Computed values

rev-vdW-DF2//r2SCAN+rVV10 run on α-cristobalite SiO2(101) with a single-silanol surface concentration of 4.9 × 10¹⁴ cm⁻², reaction O-AlMe(OiPr)* + NH2 → O-AlMe(OCMe2)* + NH3 (hydrogen abstraction by a radical; following O-H* + AlMe2(OiPr) → O-AlMe(OiPr)* + CH4; the grafted Al is bonded to one O and one OH of the surface), computational cell spanning 1.63 nm^2 (remark: not checked against measurements; no other adsorption site was searched) finished: adsorption energy before reaction (negative if bound) = -0.77 eV
RPBE//r2SCAN+rVV10 run on Si(100) 2×1 with both atoms of every dimer bearing one H, etch step (*Si)SiCl3 + Cl(g) → *Si• + SiCl4(g) (Cl• breaking the last Si-Si back bond; once the site has reacted with 2 HCl), in-plane supercell area: 1.18 nm2 (remark: not checked against measurements; without the halogen atom's spin-orbit coupling) finished: adsorption energy before reaction (negative if bound) = -0.21 eV